First-principles data

Q: What does HSE06 give for Ca₂Mn₃O₈ (C2/m) (temperature: 300)?
A: The share of the heat-carrying phonons' scattering that is by four-phonon collisions at 300 K by the Boltzmann equation in HSE06 is 2.6 % and the free path beyond which half of the heat is carried at 300 K by the Boltzmann equation in HSE06 is 60.0 nm.

Task: estimate the HSE06 result for In₅SnSb₃Te (P1) (temperature: 300).
Answer: share of the heat-carrying phonons' scattering that is by four-phonon collisions at 300 K by the Boltzmann equation in HSE06 15.1 % and free path beyond which half of the heat is carried at 300 K by the Boltzmann equation in HSE06 148.5 nm

Task: estimate the HSE06 result for HfWO4 (I41/amd) (temperature: 300).
Answer: share of the heat-carrying phonons' scattering that is by four-phonon collisions at 300 K by the Boltzmann equation in HSE06 4.6 % and free path beyond which half of the heat is carried at 300 K by the Boltzmann equation in HSE06 26.9 nm

Task: estimate the HSE06+D3 result for InSbTe₂ (R3m).
Answer: share of the heat-carrying phonons' scattering that is by four-phonon collisions at 300 K by the Boltzmann equation in HSE06 12.8 % and free path beyond which half of the heat is carried at 300 K by the Boltzmann equation in HSE06 4.8 nm

Q: What does HSE06 give for Sc₆ReO₁₂ (R3̄) (temperature: 300)?
A: The share of the heat-carrying phonons' scattering that is by four-phonon collisions at 300 K by the Boltzmann equation in HSE06 is 5.8 % and the free path beyond which half of the heat is carried at 300 K by the Boltzmann equation in HSE06 is 30.7 nm.

Task: estimate the HSE06 result for Bi₂FeGaO₆ (P1) (temperature: 300).
Answer: share of the heat-carrying phonons' scattering that is by four-phonon collisions at 300 K by the Boltzmann equation in HSE06 21.7 % and free path beyond which half of the heat is carried at 300 K by the Boltzmann equation in HSE06 17.8 nm

Q: What does HSE06 give for NiSO₄ (Pnma) (temperature: 300)?
A: The share of the heat-carrying phonons' scattering that is by four-phonon collisions at 300 K by the Boltzmann equation in HSE06 is 16.7 % and the free path beyond which half of the heat is carried at 300 K by the Boltzmann equation in HSE06 is 9.3 nm.

Q: What does HSE06 give for Y₂SiTe (R3̄m) (temperature: 300)?
A: The share of the heat-carrying phonons' scattering that is by four-phonon collisions at 300 K by the Boltzmann equation in HSE06 is 13.4 % and the free path beyond which half of the heat is carried at 300 K by the Boltzmann equation in HSE06 is 38.6 nm.

Q: What does HSE06 give for Y₆Pt₂C (C2/m) (temperature: 300)?
A: The share of the heat-carrying phonons' scattering that is by four-phonon collisions at 300 K by the Boltzmann equation in HSE06 is 3.6 % and the free path beyond which half of the heat is carried at 300 K by the Boltzmann equation in HSE06 is 21.2 nm.

Q: What does HSE06 give for AgCrF₆ (P1̄) (temperature: 300)?
A: The share of the heat-carrying phonons' scattering that is by four-phonon collisions at 300 K by the Boltzmann equation in HSE06 is 26.3 % and the free path beyond which half of the heat is carried at 300 K by the Boltzmann equation in HSE06 is 7.6 nm.

Task: estimate the HSE06+D3 result for SnSb₂Te₄ (R3̄m) (temperature: 300).
Answer: share of the heat-carrying phonons' scattering that is by four-phonon collisions at 300 K by the Boltzmann equation in HSE06 10.7 % and free path beyond which half of the heat is carried at 300 K by the Boltzmann equation in HSE06 8.6 nm

Task: estimate the HSE06 result for GeMoO₄ (Cmmm) (temperature: 300).
Answer: share of the heat-carrying phonons' scattering that is by four-phonon collisions at 300 K by the Boltzmann equation in HSE06 3.5 % and free path beyond which half of the heat is carried at 300 K by the Boltzmann equation in HSE06 34.5 nm

Task: estimate the HSE06+D3 result for Ca2BN (C2/m).
Answer: share of the heat-carrying phonons' scattering that is by four-phonon collisions at 300 K by the Boltzmann equation in HSE06 4.1 % and free path beyond which half of the heat is carried at 300 K by the Boltzmann equation in HSE06 51.9 nm

Q: What does HSE06 give for TiVO3 (R-3) (temperature: 300)?
A: The share of the heat-carrying phonons' scattering that is by four-phonon collisions at 300 K by the Boltzmann equation in HSE06 is 3.5 % and the free path beyond which half of the heat is carried at 300 K by the Boltzmann equation in HSE06 is 59.8 nm.

Q: What does HSE06 give for ScAsTe (P4/nmm) (temperature: 300)?
A: The share of the heat-carrying phonons' scattering that is by four-phonon collisions at 300 K by the Boltzmann equation in HSE06 is 19.6 % and the free path beyond which half of the heat is carried at 300 K by the Boltzmann equation in HSE06 is 7.5 nm.

Task: estimate the HSE06+D3 result for BaSn₂P₂ (R3̄m).
Answer: share of the heat-carrying phonons' scattering that is by four-phonon collisions at 300 K by the Boltzmann equation in HSE06 18.5 % and free path beyond which half of the heat is carried at 300 K by the Boltzmann equation in HSE06 38.1 nm

Q: What does HSE06 give for SrIn₂As₂ (P6₃/mmc) (temperature: 300)?
A: The share of the heat-carrying phonons' scattering that is by four-phonon collisions at 300 K by the Boltzmann equation in HSE06 is 7.3 % and the free path beyond which half of the heat is carried at 300 K by the Boltzmann equation in HSE06 is 30.0 nm.

Q: What does HSE06 give for Hg₃ZnTe₄ (I4̄2m) (temperature: 300)?
A: The share of the heat-carrying phonons' scattering that is by four-phonon collisions at 300 K by the Boltzmann equation in HSE06 is 29.1 % and the free path beyond which half of the heat is carried at 300 K by the Boltzmann equation in HSE06 is 61.8 nm.

Q: What does HSE06 give for Ni₂Mn₃O₈ (C2/m) (temperature: 300)?
A: The share of the heat-carrying phonons' scattering that is by four-phonon collisions at 300 K by the Boltzmann equation in HSE06 is 3.0 % and the free path beyond which half of the heat is carried at 300 K by the Boltzmann equation in HSE06 is 107.2 nm.

Q: What does HSE06+D3 give for VOCl (Pmmn) (temperature: 300)?
A: The share of the heat-carrying phonons' scattering that is by four-phonon collisions at 300 K by the Boltzmann equation in HSE06 is 17.4 % and the free path beyond which half of the heat is carried at 300 K by the Boltzmann equation in HSE06 is 46.9 nm.

Q: What does HSE06+D3 give for BiSb (R3m) (temperature: 300)?
A: The share of the heat-carrying phonons' scattering that is by four-phonon collisions at 300 K by the Boltzmann equation in HSE06 is 22.8 % and the free path beyond which half of the heat is carried at 300 K by the Boltzmann equation in HSE06 is 37.9 nm.

Q: What does HSE06 give for α-NaMnO₂ (temperature: 300)?
A: The share of the heat-carrying phonons' scattering that is by four-phonon collisions at 300 K by the Boltzmann equation in HSE06 is 18.3 % and the free path beyond which half of the heat is carried at 300 K by the Boltzmann equation in HSE06 is 13.7 nm.

Task: estimate the HSE06 result for MgNi₂F₆ (P4₂/mnm) (temperature: 300, grain: 20).
Answer: share of the heat-carrying phonons' scattering that is by four-phonon collisions at 300 K by the Boltzmann equation in HSE06 6.3 % and free path beyond which half of the heat is carried at 300 K by the Boltzmann equation in HSE06 27.6 nm

Task: estimate the HSE06 result for MgVO₃ (Cmcm) (temperature: 300).
Answer: share of the heat-carrying phonons' scattering that is by four-phonon collisions at 300 K by the Boltzmann equation in HSE06 19.8 % and free path beyond which half of the heat is carried at 300 K by the Boltzmann equation in HSE06 80.3 nm

Task: estimate the HSE06 result for Gd₃CuO₆ (P1̄) (temperature: 300).
Answer: share of the heat-carrying phonons' scattering that is by four-phonon collisions at 300 K by the Boltzmann equation in HSE06 14.1 % and free path beyond which half of the heat is carried at 300 K by the Boltzmann equation in HSE06 22.8 nm

Task: estimate the HSE06 result for Y3CoO6 (Cmc21) (temperature: 300).
Answer: share of the heat-carrying phonons' scattering that is by four-phonon collisions at 300 K by the Boltzmann equation in HSE06 5.0 % and free path beyond which half of the heat is carried at 300 K by the Boltzmann equation in HSE06 35.5 nm

Q: What does HSE06 give for BaTi2Nb2O6 (I4/mmm) (temperature: 300)?
A: The share of the heat-carrying phonons' scattering that is by four-phonon collisions at 300 K by the Boltzmann equation in HSE06 is 6.1 % and the free path beyond which half of the heat is carried at 300 K by the Boltzmann equation in HSE06 is 50.9 nm.

Task: estimate the HSE06 result for GdMnO₃ (Pnma) (temperature: 300).
Answer: share of the heat-carrying phonons' scattering that is by four-phonon collisions at 300 K by the Boltzmann equation in HSE06 6.9 % and free path beyond which half of the heat is carried at 300 K by the Boltzmann equation in HSE06 33.0 nm

Q: What does HSE06+D3 give for AgSe₆Br₂ (P1̄)?
A: The share of the heat-carrying phonons' scattering that is by four-phonon collisions at 300 K by the Boltzmann equation in HSE06 is 18.5 % and the free path beyond which half of the heat is carried at 300 K by the Boltzmann equation in HSE06 is 7.9 nm.

Q: What does HSE06+D3 give for Ge₃Te₄ (R3̄m) (temperature: 300)?
A: The share of the heat-carrying phonons' scattering that is by four-phonon collisions at 300 K by the Boltzmann equation in HSE06 is 7.8 % and the free path beyond which half of the heat is carried at 300 K by the Boltzmann equation in HSE06 is 13.7 nm.

Q: What does HSE06 give for CuHg₂InSe₄ (I4̄) (temperature: 300)?
A: The share of the heat-carrying phonons' scattering that is by four-phonon collisions at 300 K by the Boltzmann equation in HSE06 is 31.7 % and the free path beyond which half of the heat is carried at 300 K by the Boltzmann equation in HSE06 is 60.2 nm.

Task: estimate the HSE06 result for PtVO4 (Cmmm) (temperature: 300).
Answer: share of the heat-carrying phonons' scattering that is by four-phonon collisions at 300 K by the Boltzmann equation in HSE06 4.5 % and free path beyond which half of the heat is carried at 300 K by the Boltzmann equation in HSE06 86.9 nm